Simulation summary

At the DFT (r2SCAN) level, the (10-10) face of N2ScTa [P63/mmc, hexagonal] shows a vacuum work function of 3.4 eV.
At the DFT (r2SCAN) level, the (221) face of SnZn2Zr [P4/mmm, tetragonal] shows a vacuum work function of 4.1 eV.
At the DFT (r2SCAN) level, the (01-12) face of Al3Mn4Ti2 [P-3m1, trigonal] shows a vacuum work function of 3.7 eV.
At the DFT (r2SCAN) level, the (113) face of Cd4Pd15Pt [P4/mmm, tetragonal] shows a vacuum work function of 4.8 eV.
According to DFT (r2SCAN), the (100) face of HgTi [P4/mmm, tetragonal] has a vacuum work function of 4.1 eV.
At the DFT (r2SCAN) level, the (001) surface of Dy4Mg3Co2 [P2/m] shows a vacuum work function of 3.4 eV.
At the DFT (r2SCAN) level, the (112) face of Ga3HfZn3 [P4/mmm, tetragonal] shows a vacuum work function of 4.2 eV.
According to DFT (r2SCAN), the (11-20) face of μ-phase Fe6Ta7 has a vacuum work function of 4.3 eV.
According to DFT (r2SCAN), the (110) face of Cu2PbSSe2 [Cmc21, orthorhombic] has a vacuum work function of 5.1 eV.
At the DFT (r2SCAN) level, the (11-22) face of FeRh3Y2 [P63/mmc, hexagonal] shows a vacuum work function of 3.6 eV.
At the DFT (r2SCAN) level, the (015) surface of VMn2B4 [Immm] shows a vacuum work function of 4.6 eV.
According to r2SCAN+rVV10, the (0001) face of SSb [P-3m1, trigonal] has a vacuum work function of 5.1 eV.
According to DFT (r2SCAN), the (103) face of Cu2GaGeLa [P4/nmm, tetragonal] has a vacuum work function of 3.9 eV.
At the DFT (r2SCAN) level, the (112) surface of TiMnPt2 [I4/mmm] shows a vacuum work function of 4.5 eV.
According to DFT (r2SCAN), the (11-20) surface of TaAu2 [P6/mmm] has a vacuum work function of 5.4 eV.
According to DFT (r2SCAN), the (210) face of CuSiTi [Pnma, orthorhombic] has a vacuum work function of 4.6 eV.
According to DFT (r2SCAN), the (10-12) face of Fe2Mn3Si3 [P63/mcm, hexagonal] has a vacuum work function of 4.5 eV.
At the DFT (r2SCAN) level, the (11-20) face of Mn5Ni8Sn3 [R-3m, rhombohedral] shows a vacuum work function of 4.5 eV.
According to DFT (r2SCAN), the (121) face of BeCoRe [Imma, orthorhombic] has a vacuum work function of 4.9 eV.
According to DFT (r2SCAN), the (010) face of CaGe [Cmcm, orthorhombic] has a vacuum work function of 2.0 eV.
According to DFT (r2SCAN), the (0001) face of CuFeO3 [R-3, rhombohedral] has a vacuum work function of 5.7 eV.
At the DFT (r2SCAN) level, the (112) surface of FeNi5P [P4/mmm] shows a vacuum work function of 5.0 eV.
According to DFT (r2SCAN), the (21-30) face of IrN3Sr3 [P63/m, hexagonal] has a vacuum work function of 2.2 eV.
According to DFT (PBEsol), the (0001) face of Co3Si [P63/mmc, hexagonal] (no spin) has a vacuum work function of 5.0 eV.